{"formula": "Hf₃Cu₄SiGe", "sg": "P6̄, #174", "xc": "HSE", "calculated band gap [eV]": 0.00}
{"formula": "Sn₂HfS₆", "case": "2D slab", "xc": "r²SCAN", "valence band maximum below the vacuum level [eV]": 6.97}